4H-silicon carbide, substitutional La on the C site, 4H, h-site C, charge +2, 1 unpaired electron, La off-site, no free-carrier scattering, 1×10²⁰ cm⁻³, 300 K, RTA by HSE06 (partly with r2SCAN force constants) + T-matrix and Boltzmann transport (remark: the same calculation in r2SCAN missed its lab check on dopants that give free carriers; the defect's scattering is probably a little low; leaves out scattering by the defect's spin or reorientation; from a small supercell, whose images affect the defect strongly) -> 50% accumulation frequency of the lattice thermal conductivity 2.4 THz, phonon MFP Λ at κ_cum/κ_L = 50% 420 nm
a-Ga-Zn-O (cation ratio Ga:Zn = 1:5), Zn atom (bonded to 4 O at 1.88 to 2.10 Å) (the higher in coupling of 2 such), defect-free, melt-quenched sample 5 by HSE06 on r2SCAN geometries (remark: such values missed their lab check; a learned potential made the glass; the sign means little, as η is near 1) -> ⁶⁷Zn NQCC (C_Q) 24.6 MHz
O on N's site with added H near the interface of Al2O3 on GaN(0001), 6.2 Å inside GaN from interface 2, Al2O3/GaN on the (000-1) N face by r2SCAN (remark: one site in one model; a metastable level in HSE06; the passivant doesn't stay bonded at the defect; the same calculation in HSE06 missed its lab check) -> (+1/0) charge transition level above the VBM of GaN 0.61 eV
bare (0001) face of beta-Si3N4, Zr atom (bonded to 3 N and C, and to 3 N of the surface) of intact adsorbed ZrCp(NMe2)3, coverage 0.67 × 10¹⁴ cm⁻² by r2SCAN ΔSCF on r2SCAN+rVV10 geometries (remark: not checked against measurements; the surface is metastable, as it has a lower form; partly dissociated, with a bond stretched by over 18%; less sure, as electrons probably drifted into a level that the hole pulls down; less sure for a transition metal in a compound) -> Zr 3d5/2 core-level binding-energy shift relative to Zr bonded to 3 N and 5 C in gaseous ZrCp(NMe2)3 1.70 eV, final-state (screening) part of the Zr 3d5/2 shift (relative to Zr bonded to 3 N and 5 C in gaseous ZrCp(NMe2)3) -1.35 eV
NH2/H-terminated Si(100)-(2×1) (one of each per dimer, all NH2 on the same side of the dimer row), Cl atom (bonded to Si; one of 6 alike) of intact adsorbed Si2Cl6, coverage 0.85 × 10¹⁴ cm⁻² by r2SCAN ΔSCF on r2SCAN+rVV10 geometries (remark: its lab check passed, but had no case like this) -> Cl 2p3/2 core ionization energy (relative to the vacuum level of the surface with no adsorbate, calibrated using one experimental peak) 203.50 eV
the reaction CH3NH2* → CH3NH* + H* on Si/Ti-terminated Ti5Si3(0001) by harmonic transition-state theory on rev-vdW-DF2 (remark: this method missed its lab check on barriers; the program warned about an electronic state) -> log10 k_fwd (s⁻¹) at 200 °C 7.3, log10 k_fwd (s⁻¹) at 300 °C 8.2, log10 k_fwd (s⁻¹) at 400 °C 8.9, log10 of the reverse reaction rate per site in s⁻¹ at unit coverages and 300 °C -8.0, log10 γ at 300 °C, γ = reaction probability per gas-surface collision 0.0
subsurface O_i in RuAl(100) (Al termination), most favorable subsurface site in the top 2.15 Å for the most weakly adsorbed atom at a coverage of 5.6 O atoms per nm² (4 per supercell), the rest left on the surface by rev-vdW-DF2 (remark: this method missed its lab check on pure metals; metastable, as a structure with another adatom moved lies lower) -> energy difference ΔE with respect to O at the surface adsorption site 2.86 eV
dissociation of adsorbed HCHO into adsorbed HCO and H on CO-precovered Mo(110) (12.5 CO per nm²), lateral cell area: 1.12 nm² by harmonic transition-state theory on RPBE//rev-vdW-DF2 (remark: the barrier may be too high, as the path starts above the reactants' lowest state; any barrier to entering the layer is left out) -> log10 of the reactive sticking coefficient at 300 °C, neglecting site blocking by the layer -15.3
near-interface Si vacancy at nitrided SiO2 on the polar faces of 4H-SiC, 6.4 Å into the 4H-SiC from interface 2, the C face, (000-1), of 4H-SiC against nitrided SiO2, at a site bonded to 4 C by HISS (remark: one site in one model; the defect moves or rebonds away from this site; the same calculation in HSE06 missed its lab check) -> spacing of the (q/q−1) and (q+1/q) charge transition levels, U_eff = ε(q/q−1) − ε(q+1/q), at q = +1 0.78 eV, spacing of the (q/q−1) and (q+1/q) charge transition levels, U_eff = ε(q/q−1) − ε(q+1/q), at q = 0 -0.35 eV, spacing of the (q/q−1) and (q+1/q) charge transition levels, U_eff = ε(q/q−1) − ε(q+1/q), at q = -1 0.82 eV
tantalum [P42/mnm, #136], He in an interstitial position, additional low-lying site, He in 4-fold Ta coordination, offset by 1.88 Å from the nearest unrelaxed Ta position by RPBE on rescaled r2SCAN geometries (remark: not checked against measurements) -> energy relative to the most stable r2SCAN site (He with 4 Ta neighbors) excluding zero-point energy 0.23 eV
OH-terminated wurtzite ZnO(0001) (5.6 bridging OH nm⁻²), band of the bend of OH bonded to three Zn (the higher in wavenumber of 2 such; 4 modes per cell) at the reacting site before the step O-H* + HfCl4 → O-HfCl3* + HCl, A_cell = 1.1 nm² by r2SCAN+rVV10 (remark: such values missed their lab check in r2SCAN+rVV10; the slab has an unscreened polarization field) -> lowest harmonic normal-mode frequency within the band 547 cm^-1, harmonic wavenumber of the highest mode in the band 593 cm^-1
copper [Fm-3m, #225], I adatom on the (111) surface, stepped (557) surface, no reconstruction, close-packed A steps separated by 12.4 Å terraces, I adsorbed every 7.6 Å along the step in a threefold fcc site formed by 1 edge and 2 terrace Cu atoms by PBEsol -> vertical distance above the unrelaxed step edge 2.12 Å, Δx from the unrelaxed step edge (+x towards the lower terrace) -1.25 Å, nearest I–Cu separation 2.56 Å
tungsten carbide [P-6m2, #187], vacancy-assisted Os migration, replacing carbon, with a carbon-site vacancy as its partner by r2SCAN (remark: this method missed its lab check; an upper bound) -> extrinsic diffusion activation energy (fixed vacancy concentration) 2.60 eV
a-In-Ga-O (cation ratio In:Ga = 1:5), O atom (bonded to 4 Ga; 2.26 Å from the defect) at an O vacancy (charge +2; the missing O was bonded to 3 Ga; nearest metals Ga at 2.0 Å, Ga at 2.0 Å, Ga at 2.3 Å, Ga at 2.8 Å and Ga at 3.0 Å) by r2SCAN (remark: such values missed their lab check; a learned potential made the glass) -> nuclear quadrupole coupling constant C_Q of ¹⁷O -2.17 MHz, η_Q 0.33
amorphous oxide with a metal composition of In:Ga:Zn = 1:3:6, O atom (bonded to 1 In and 3 Zn; 3.87 Å from the defect) at interstitial H (charge +1; as a hydroxyl; nearest metals Zn at 2.3 Å, Zn at 2.4 Å, Zn at 2.5 Å, Zn at 2.6 Å and In at 2.8 Å) by r2SCAN (remark: such values missed their lab check; a learned potential made the glass; includes a lasting rearrangement of the glass; the sign means little, as η is near 1) -> nuclear quadrupole coupling constant C_Q of ¹⁷O 1.85 MHz, η_Q 0.96
Nb adatom at a close-packed Pt(100) step by transition-state theory on r2SCAN+rVV10 (remark: this method missed its lab check on barriers; the adatom is metastable, as it's lower once it enters or rearranges the surface; the program warned about an electronic state) -> hop frequency per pathway for crossing the descending step at 25 °C 4e-23 s⁻¹, hop frequency per pathway for crossing the descending step at 100 °C 4.3e-16 s⁻¹, hop frequency per pathway for crossing the descending step at 250 °C 4.5e-08 s⁻¹, hop frequency per pathway for crossing the descending step at 400 °C 0.0012 s⁻¹
polar orthorhombic hafnium oxide [Pca21, #29], substitutional Ti on the Hf site neighboring a vacant O site, charge +1, spin 1/2, on the O site with 4 Hf at a mean 2.18 Å, about C1 symmetry, nucleus: Hf with 7 O at 2.03 to 2.26 Å, 3.36 Å from the atom with the most spin by r2SCAN on HSE06 geometries (remark: hardly checked against measurements for such a metal; the electron may be partly the host's own; the isotropic part lacks core polarization) -> isotropic component of the ¹⁷⁷Hf hyperfine tensor 11.4 MHz, dipolar ¹⁷⁷Hf hyperfine coupling constant T (A∥ = a_iso + 2T) -0.33 MHz
AlSc [Pm-3m, #221], vacancy-assisted Nb migration, Sc-substitutional, in a pair with V_Sc, rich limits at Δμ_i = 0 or zero vacancy formation energy, whichever is reached first, without other compounds by r2SCAN (remark: this method missed its lab check; the whole cell distorts, so it may depend on the cell's size; diffusion in real samples may be far faster) -> diffusion activation energy at the equilibrium vacancy concentration under Sc-rich conditions 2.75 eV, diffusion activation energy at the equilibrium vacancy concentration under Al-rich conditions 1.77 eV
zirconium disilicide [Cmcm, #63], substrate-free layer, 0.84 nm thick, parallel to the (110) plane, 14 atomic planes thick, silicon outermost on each side, initially 0.37 Å from the silicon plane beneath by r2SCAN -> relaxed interlayer distance between layers 1 and 2 from the top 0.339 Å, relaxed interlayer distance between layers 2 and 3 from the top 1.025 Å, relaxed interlayer distance between layers 3 and 4 from the top 0.360 Å
chlorinated α-Al2O3(0001), with 5.1 terminal Cl and 5.1 bridging OH per nm², reaction O-H* + Ta(NMe2)5 → O-Ta(NMe2)4* + HNMe2 (first ligand exchange), 1.37 nm² cell by HSE06-D3(BJ)//r2SCAN+rVV10 (remark: not checked against measurements) -> E_ads of the unreacted molecule (negative = bound) -0.63 eV, reaction energy ΔE, separated reactants → separated products, at the most favorable site found 0.26 eV
gas-phase dissociative ionization e⁻ + VCl3(NHtBu) → VCl2(NHtBu)⁺ + Cl + 2 e⁻ by ωB97M-V//ωB97X-D3(BJ) (remark: not checked against measurements) -> reaction threshold energy from thermochemistry at 0 K 11.26 eV
HZO [Pc, #7], substitutional F on the O site neighboring substitutional Y on the Hf site, polar orthorhombic phase, Hf and Zr in alternate (001) planes, charge -1, spin 1/2, on the O site with 1 Hf and 2 Zr at a mean 2.11 Å, about C1 symmetry, nucleus: Zr with 6 O at 2.11 to 2.39 Å and 1 F at 2.18 Å, with the most spin by PBEsol on HSE06 geometries (remark: hardly checked against measurements for such a metal; this charge is never the stable one; much of the isotropic part may be the PAW potential's error; the isotropic part is numerically unsure by about 3 MHz; the orbital term is left out, and may be large; the isotropic part lacks core polarization) -> a_iso(⁹¹Zr) 47.3 MHz
gaseous CF2ClI, name: chlorodifluoroiodomethane by G0W0@ωB97X-D3(BJ)//ωB97X-D3(BJ) -> ionization energy of occupied level 1, counted from the highest, degenerate levels grouped 10.5 eV, ionization energy of occupied level 2, counted from the highest, degenerate levels grouped 12.3 eV, ionization energy of occupied level 3, counted from the highest, degenerate levels grouped 12.8 eV, ionization energy of occupied level 4, counted from the highest, degenerate levels grouped 13.4 eV, ionization energy of occupied level 5, counted from the highest, degenerate levels grouped 15.8 eV, ionization energy of occupied level 6, counted from the highest, degenerate levels grouped 16.0 eV
gaseous TeCl(NHtBu), name: (tert-butylamido)chlorotellurium by G0W0@ωB97X-D3(BJ)//ωB97X-D3(BJ) -> ionization energy of occupied level 1, counted from the highest, degenerate levels grouped 8.2 eV